Calculations on gaseous RhBr4 (name: rhodium tetrabromide) with ωB97X-D3(BJ) yield a shortest Rh-Br distance (center to ligand) of 2.293 Å, a longest Rh-Br distance (center to ligand) of 2.329 Å, a smallest Br-Rh-Br angle of 99 degrees and a largest Br-Rh-Br angle of 143 degrees.